Calculated properties

| Crystal | Case | Theory | Result |
|---|---|---|---|
| alpha-aluminum oxide | Mn$_{\mathrm{Al}}$, q = -1, S = 5/2, approximately C3 symmetry | PBEsol on HSE06 geometries | total net spin on aluminum atoms 0.04 electrons; total net spin on manganese atoms 4.44 electrons; total net spin on oxygen atoms 0.52 electrons |
| wurtzite aluminum nitride | Se$_{\mathrm{N}}$, q = 0, S = 1/2, approximate Cs symmetry | r²SCAN on HSE06 geometries | total net spin on aluminum atoms 0.63 electrons; total net spin on nitrogen atoms 0.37 electrons; total net spin on selenium atoms 0.00 electrons |